{"compound": "A15 Nb3Sn", "space_group": "Pm-3n", "system": "Ti substituting for Nb, 1 in 24", "method": "HSE06", "remark": "doubtful: the cells may differ in a second way, such as a distortion that only some of them made, so their differences needn't come from the stated change", "ΔE_sub [eV]": -0.13}
{"compound": "cubic YB6", "space_group": "Pm-3m", "method": "HISS", "density of states within about 0.4 eV of the Fermi energy [states/eV per atom]": 0.107}
{"compound": "hexagonal Fe3As", "space_group": "P63/mmc", "method": "GGA-PBEsol", "lattice parameter a [angstrom]": 5.008, "unit-cell edge length c [angstrom]": 4.213, "mass density [g cm⁻³]": 8.801, "average nearest-neighbor distance [angstrom]": 2.490, "minimum interatomic distance [angstrom]": 2.486}
{"compound": "tetragonal AgCu2SbSe4", "space_group": "I-42m", "system": "substitutional Sn on the Sb site, on 1 of 4 sublattice sites", "method": "r²SCAN", "lattice parameter a [angstrom]": 5.829, "unit-cell edge length c [angstrom]": 11.34, "average distance from the impurity site to the 4 nearest atoms [angstrom]": 2.568, "relative variation of the volume per atom [%]": -0.318}
{"compound": "rhombohedral Mg4Pt2PdAu", "space_group": "R-3m", "method": "GGA-PBEsol", "average volume per atom [Å³ per atom]": 15.9}
{"compound": "YAuIn", "space_group": "P-62m", "system": "(10-10) surface, 19.8 Å film", "method": "HSE06", "computed band-gap energy [eV]": 0.00}
{"compound": "tetragonal Mg2Ga9Al", "space_group": "P4/mmm", "system": "neutral vacancy on the Ga sublattice (site 1 of 4), 24-site supercell, all Δμ = 0 relative to the elemental phases", "method": "SCAN+rVV10", "remark": "doubtful: it includes the strain energy of another functional's geometry", "formation energy [eV]": 0.25}
{"compound": "rhombohedral Mg4CdTe5", "space_group": "R3m", "system": "(11-20)-oriented surface, thickness t = 4.6 Å", "method": "PET-MAD-S 1.6 (machine-learned potential)", "γ_surf [J/m2]": 0.30}